Computed values

GGA-PBE run on ilmenite-type ZnTiO3 (R-3), +2.4% biaxial strain in the (11-20) plane finished: volume per atom = 11 Å^3/atom
r2SCAN+D3(BJ) run on Bi8Se9 (R-3m) finished: volume per atom = 30 Å^3/atom